Simulation summary

NbMoAs2 in Imm2 by AM05 → V/N 16.4 Å3/atom
FeB in P-6m2 by optB88-vdW → calculated energy band gap 0.00 eV; vs expt.: FeB (Pnma): band gap 0 eV (a metal, no gap)
Hf6PtAl2 in P-62m, at 4 GPa by DFT (PBEsol) → V/N 19.1 Å3/atom
Fe5S4 in I4/m by DFT (PBEsol) → V/N 12.0 Å3/atom